- interstitial H in amorphous In-Sn-Zn oxide (In:Sn:Zn = 3:1:2), 145-atom sample no. 5, Fermi level at the conduction band minimum, against ½H2: HSE06 (relaxed in HSE06) (remark: a learned potential made the glass; the activation energy is too high, to judge by measurements on In-Ga-Zn oxides) E<sub>f</sub> + E<sub>m</sub> (lowest formation energy, long-range migration barrier), q = +1 -0.23 eV
- H interstitial in amorphous In-Ga-Zn-O (In:Ga:Zn = 1:2:1), average over samples, Fermi energy at the conduction band bottom, with respect to ½H<sub>2</sub>: r2SCAN (remark: a learned potential made the glass; the activation energy is too high, to judge by measurements) E<sub>f</sub> + E<sub>m</sub> (lowest formation energy, long-range migration barrier), q = +1 0.22 eV
- interstitial H in amorphous In-Mg oxide (In:Mg = 5:1), 145-atom sample no. 2, Fermi level at the conduction band minimum, against ½H2: DD-PBE0 (remark: a learned potential made the glass; the activation energy is too high, to judge by measurements on In-Ga-Zn oxides) E<sub>f</sub> + E<sub>m</sub> (lowest formation energy, long-range migration barrier), q = +1 0.28 eV
- interstitial hydrogen in amorphous indium silicon oxide (In:Si = 14:1), average over samples, Fermi energy at the conduction band bottom, with respect to ½H<sub>2</sub>: HISS (remark: a learned potential made the glass; the activation energy is too high, to judge by measurements on In-Ga-Zn oxides) E<sub>f</sub> + E<sub>m</sub> (lowest formation energy, long-range migration barrier), q = +1 0.14 eV
- H interstitial in amorphous In-Sn-Zn-O (In:Sn:Zn = 4:1:1), model 1 (150 atoms/cell), Fermi level at E<sub>C</sub>, reservoir ½H<sub>2</sub>: DD-PBE0 (remark: a learned potential made the glass; the activation energy is too high, to judge by measurements on In-Ga-Zn oxides) E<sub>f</sub> + E<sub>m</sub> (lowest formation energy, long-range migration barrier), q = +1 0.14 eV
- interstitial H in amorphous InGaZnO4 of low density (5.53 g/cm³), 168-atom sample no. 3, Fermi level at the conduction band minimum, against ½H2: HSE06 (relaxed in HSE06) (remark: a learned potential made the glass; the activation energy is too high, to judge by measurements) E<sub>f</sub> + E<sub>m</sub> (lowest formation energy, long-range migration barrier), q = +1 0.36 eV
- H interstitial in amorphous In-Ga-Zn-O (In:Ga:Zn = 10:1:1), model 5 (177 atoms/cell), Fermi level at E<sub>C</sub>, reservoir ½H<sub>2</sub>: DD-PBE0 (remark: a learned potential made the glass; the activation energy is too high, to judge by measurements) E<sub>f</sub> + E<sub>m</sub> (lowest formation energy, long-range migration barrier), q = +1 -0.09 eV
- interstitial hydrogen in amorphous indium tin oxide (In:Sn = 9:1), model 1 (153 atoms/cell), Fermi level at E<sub>C</sub>, reservoir ½H<sub>2</sub>: DD-PBE0 (remark: a learned potential made the glass; the activation energy is too high, to judge by measurements on In-Ga-Zn oxides) E<sub>f</sub> + E<sub>m</sub> (lowest formation energy, long-range migration barrier), q = +1 -0.08 eV
- interstitial hydrogen in amorphous indium hafnium oxide (In:Hf = 5:1), model 6 (155 atoms/cell), Fermi level at E<sub>C</sub>, reservoir ½H<sub>2</sub>: HSE06 (relaxed in HSE06) (remark: a learned potential made the glass; the activation energy is too high, to judge by measurements on In-Ga-Zn oxides) E<sub>f</sub> + E<sub>m</sub> (lowest formation energy, long-range migration barrier), q = +1 0.29 eV
- interstitial hydrogen in amorphous indium zinc oxide (In:Zn = 1:3), model 7 (153 atoms/cell), Fermi level at E<sub>C</sub>, reservoir ½H<sub>2</sub>: DD-PBE0 (remark: a learned potential made the glass; the activation energy is too high, to judge by measurements) E<sub>f</sub> + E<sub>m</sub> (lowest formation energy, long-range migration barrier), q = +1 0.19 eV
- interstitial hydrogen in amorphous indium tungsten oxide (In:W = 5:1), model 6 (165 atoms/cell), Fermi level at E<sub>C</sub>, reservoir ½H<sub>2</sub>: HSE06 (relaxed in HSE06) (remark: a learned potential made the glass; the activation energy is too high, to judge by measurements on In-Ga-Zn oxides) E<sub>f</sub> + E<sub>m</sub> (lowest formation energy, long-range migration barrier), q = +1 0.60 eV